With DFT-PBEsol, we obtain for NaLa2TlSeS3 in Pm, No. 6 a harmonic average of the effective mass of holes over crystal directions of 0.360 m₀, a VRH shear modulus G of 21.44 GPa, a Hill Young's modulus EH of 54.86 GPa, a highest phonon frequency at q = 0 for the cell used in the calculation of 241.1 cm⁻¹, a mixing energy relative to NaLa2TlSe4 and NaLa2TlS4 in the P2/m structure of 3.698 meV atom⁻¹ and a VRH Poisson's ratio of 0.280. Calculations on the (10-11) surface plane of Fe8Al3 in R-3m, No. 166 (d_slab = 3.4 Å) with PBEsol+DMFT yield a largest long-lived d-shell local moment in the paramagnetic state of 2.513 μ_B and a maximum instantaneous local moment of a d shell of 2.751 μ_B. With SevenNet-0 (machine-learned potential), we obtain for CaLa2RhS5O in P1, No. 1 an average volume per atom of 21.4 Å³/atom. Calculations on the (100) surface of Na2CdTiO4 in I-4 (12.7 Å film) with DFT-HSE06 yield a surface energy per unit area of 0.90 J m-2. Calculations on Bi substituting for Ge (site 3 of 6) in Sn2SiGe3 in P1 (1 in 12) with DFT-PBEsol (remark: doubtful) yield an energy of substitution of 0.84 eV. With DFT-HSE06, we obtain for a Sb dopant on a Se site (site 1 of 2) in Cu3Ga3Se2Te4 in Cc, No. 9 (substituted fraction x = 1/4) (remark: doubtful: the k-mesh, or the interpolation on it, may be too coarse) a calculated largest gap near EF of 0.807 eV. Calculations on the (110) surface plane of Pd4Au3 in Immm, No. 71 (d_slab = 11.4 Å) with DFT-PBEsol yield an average DOS within approximately ±0.2 eV of the Fermi level of 1.335 states/eV per atom. Calculations on Ta5Nb3Co8 in Cm, No. 8 with vdW-DF2 (remark: doubtful: it includes the strain energy of another functional's geometry) yield a formation energy from the elements of -0.18 eV per atom.